First-principles data

Ti3Pd5 (space group P4/mmm, #123) by mTASK → DOS near EF (about ±0.4 eV) 0.599 states/eV per atom
Ga5As4Sb (space group I-4m2, #119), neutral arsenic vacancy (site 1 of 2), 30-atom supercell, referenced to the pure elements by r²SCAN → E_form 3.7 eV
Ba2Ti5O9 (space group P4/mmm) by HISS → DOS near EF (about ±0.4 eV) 0.228 states/eV per atom
AgHS (space group Ama2, #40), (110) slab, 6.5 Å thick film by r²SCAN → VBM depth below vacuum 5.7 eV
BaGeP2 (space group I-42d, #122), (110) slab, 20.3 Å thick film by LDA → CBM depth below vacuum 3.3 eV
carbon (C) (space group P6/mmm, #191), substitutional nitrogen atom, 1-in-36 replacement by LDA → theoretical occupied-unoccupied gap 0.000 eV
InGa6P4As3 (space group Cm), neutral P vacancy (site 2 of 4), 42-atom cell by LDA (remark: doubtful) → total magnetization of the cell 0.000 Bohr magnetons, maximum spin magnetic moment on a single atom 0.000 Bohr magnetons
TiIrGe (space group P-6m2, #187), (11-20) slab, 8.5 Å thick film by r²SCAN → average nearest-neighbour interatomic distance 2.527 angstrom, separation of the film's two opposite outermost atomic planes 6.860 angstrom, closest atom–atom distance 2.408 angstrom
Ti3CN2 (space group Cmcm), (010) surface, 12.7 Å film by HSE06 (remark: doubtful: it includes the strain energy of another functional's geometry) → surface energy γ 1.6 J m⁻²
Ba6Zn2HgIn3 (space group Immm, #71) by PBEsol → bulk modulus B0 26 GPa
Ta2W2S3Se5 (space group P3m1, #156) by LDA → DOS near EF (about ±0.4 eV) 0.354 states/eV per atom
AgCu2BiF8 (space group I422, #97), neutral silver on the copper site, 24-atom host supercell by SCAN+rVV10 (remark: doubtful: a missing or small moment may come from starting with too little spin, or none) → total magnetization of the cell 2.004 Bohr magnetons
NaF3 (space group R-3m), O substituting for F (4-fold site), 1 in 24 by TM → total magnetization of the cell 0.999 Bohr magnetons, maximum spin magnetic moment on a single atom 0.523 Bohr magnetons
double perovskite Sr2AlTaO6 (space group Fm-3m), Cu substituting for Ta, 14.3% Cu by TM → theoretical maximum bandgap in the neighbourhood of the Fermi energy 3.241 eV, theoretical occupied-unoccupied gap 0.507 eV
TiTaPt2Al4 (space group Pmm2, #25) by PBEsol → cell volume per atom 15 Å³/atom
Sb2STe2 (space group Cm, #8), bromine substituting for sulfur (3-fold site), 1-in-6 replacement by rev-vdW-DF2 → lattice constant a 7.421 angstrom, cell parameter along the b axis 4.237 angstrom, c-axis length 19.45 angstrom, average of the 3 shortest interatomic distances from the doping site 3.096 angstrom, lattice volume change on a per-atom basis 2.712 %